We ran DFT (PBEsol) on B transport along the Σ9 (221)[1-10] symmetric tilt GB in bcc Mo (remark: the same calculation in r2SCAN missed its lab check) and found that its energy of substitutional B above the most favourable B configuration there is 0.31 eV and its relative energy of interstitial B, referenced to the most stable B state there is 0.00 eV.